{"formula": "Nb₃TaCo₁₂", "sg": "P4/mmm", "xc": "revPBE", "density of states within about 0.4 eV of the Fermi energy [states/eV per atom]": 1.063}
{"formula": "AlCo6P4", "sg": "P-6m2", "xc": "SCAN", "density of states within about 0.4 eV of the Fermi energy [states/eV per atom]": 0.573}
{"formula": "ThCr2Si2-type BaCo₂As₂", "sg": "I4/mmm", "case": "spins ferromagnetic", "xc": "DFT-PBEsol", "density of states within about 0.4 eV of the Fermi energy [states/eV per atom]": 0.798, "electron spin polarization in an energy window around EF [%]": 16.31, "max. atomic spin moment ms [μB]": 0.484}
{"formula": "Zr₄Pb₄C₅Ge₃", "sg": "P3m1", "xc": "rev-vdW-DF2", "density of states within about 0.4 eV of the Fermi energy [states/eV per atom]": 0.451}
{"formula": "NiVTe₄", "sg": "P2₁/m", "case": "+2.4% uniaxial strain along [010], other dimensions held", "xc": "DFT-PBEsol", "density of states within about 0.4 eV of the Fermi energy [states/eV per atom]": 0.622, "strain energy [meV per atom]": 3.191, "axial stress under uniaxial loading (tensile positive) [GPa]": 1.768}
{"formula": "Li₂FeP₂Te₆", "sg": "P312", "xc": "DFT-PBE", "remark": "doubtful", "density of states within about 0.4 eV of the Fermi energy [states/eV per atom]": 0.280}
{"formula": "In₃B₅N₈", "sg": "P3m1", "xc": "DFT (LDA)", "density of states within about 0.4 eV of the Fermi energy [states/eV per atom]": 0.252}
{"formula": "Co₂Pt₃Si₁₀", "sg": "I4/mmm", "case": "at 6 GPa", "xc": "DFT-PBEsol", "density of states within about 0.4 eV of the Fermi energy [states/eV per atom]": 0.172}